{"formula": "rhombohedral Cu1 Hf3 Ni8", "sg": "R3m", "xc": "DFT (r2SCAN)", "formation energy [eV per atom]": -0.42}
{"formula": "orthorhombic As2 Ba1 Cd1 K2", "sg": "Pmc21", "xc": "r2SCAN+rVV10", "formation energy [eV per atom]": -0.81}
{"formula": "Y4Ni3Ge12", "sg": "Pmm2", "xc": "DFT (r2SCAN)", "formation energy [eV per atom]": -0.57}
{"formula": "orthorhombic Br3 Co1 Na1", "sg": "Ama2", "xc": "r2SCAN+U+rVV10", "formation energy [eV per atom]": -1.07}
{"formula": "tetragonal Bi1 P2 Zr5", "sg": "I4/mcm", "xc": "DFT (r2SCAN)", "formation energy [eV per atom]": -1.07}
{"formula": "tetragonal Pd12 W1 Zn3", "sg": "P4/mmm", "xc": "DFT (r2SCAN)", "formation energy [eV per atom]": -0.27}
{"formula": "monoclinic Ca1 O4 P1 Rb1", "sg": "P21/m", "xc": "DFT (r2SCAN)", "formation energy [eV per atom]": -2.85}
{"formula": "Ba2BiCu4O8", "sg": "Cmmm", "xc": "DFT (r2SCAN)", "formation energy [eV per atom]": -1.44}
{"formula": "SrLaSe2F", "sg": "P4/nmm", "xc": "r2SCAN+rVV10", "formation energy [eV per atom]": -2.85}
{"formula": "cubic Ba2 Ni1 Sr6", "sg": "Fm-3m", "xc": "DFT (r2SCAN)", "formation energy [eV per atom]": 0.01}
{"formula": "Mg3VO4", "sg": "Pm-3m", "xc": "r2SCAN+U", "formation energy [eV per atom]": -2.80}
{"formula": "trigonal Ba1 Fe1 O6 Rh1", "sg": "P312", "xc": "r2SCAN+U", "formation energy [eV per atom]": -1.50}
{"formula": "NdNiO3", "sg": "Pnma", "xc": "r2SCAN+U", "formation energy [eV per atom]": -2.44}
{"formula": "BaSnBi2", "sg": "Cmcm", "xc": "r2SCAN+rVV10", "formation energy [eV per atom]": -0.50}
{"formula": "YNi9Si3", "sg": "C2/m", "xc": "DFT (r2SCAN)", "formation energy [eV per atom]": -0.47}
{"formula": "La3SbO7", "sg": "P-1", "xc": "DFT (r2SCAN)", "formation energy [eV per atom]": -3.14}
{"formula": "orthorhombic Fe14 Si1 W1", "sg": "Cmmm", "xc": "DFT (r2SCAN)", "formation energy [eV per atom]": -0.01}
{"formula": "triclinic C6H4F8N2P4", "sg": "P-1", "xc": "r2SCAN+rVV10", "formation energy [eV per atom]": -1.11}
{"formula": "AuGeTe", "sg": "P21/c", "xc": "r2SCAN+rVV10", "formation energy [eV per atom]": -0.01}
{"formula": "rhombohedral Ag3 As2 Cs3", "sg": "R-3m", "xc": "r2SCAN+rVV10", "formation energy [eV per atom]": -0.44}
{"formula": "monoclinic Cl6 K5 Tl1", "sg": "C2/m", "xc": "r2SCAN+rVV10", "formation energy [eV per atom]": -2.10}
{"formula": "monoclinic Cs3 F6 V1", "sg": "P21/c", "xc": "r2SCAN+U", "formation energy [eV per atom]": -3.15}
{"formula": "orthorhombic Al2 Co2 La5", "sg": "Pbam", "xc": "DFT (r2SCAN)", "formation energy [eV per atom]": -0.21}
{"formula": "orthorhombic Ge2 Sn1 Y2", "sg": "Cmmm", "xc": "DFT (r2SCAN)", "formation energy [eV per atom]": -0.72}
{"formula": "tetragonal Ca2 P1 Pd2 Pt4", "sg": "I4/mmm", "xc": "DFT (r2SCAN)", "formation energy [eV per atom]": -0.85}
{"formula": "monoclinic Ag1 Be1 Br4 Rb1", "sg": "P21/m", "xc": "r2SCAN+rVV10", "formation energy [eV per atom]": -1.20}
{"formula": "monoclinic O9 Te2 V2", "sg": "P21/c", "xc": "DFT (r2SCAN)", "formation energy [eV per atom]": -1.82}
{"formula": "monoclinic Mo3 Ta2 Ti2", "sg": "C2/m", "xc": "DFT (r2SCAN)", "formation energy [eV per atom]": -0.13}
{"formula": "PdAu4Al", "sg": "Amm2", "xc": "DFT (r2SCAN)", "formation energy [eV per atom]": -0.25}
{"formula": "monoclinic Fe1 Mn1 O8 P2", "sg": "P21/m", "xc": "r2SCAN+U", "formation energy [eV per atom]": -2.26}
{"formula": "C3H18N9O8Ta", "sg": "Pc", "xc": "r2SCAN+rVV10", "formation energy [eV per atom]": -0.55}
{"formula": "cubic In5 La3 O12", "sg": "Ia-3d", "xc": "DFT (r2SCAN)", "formation energy [eV per atom]": -2.52}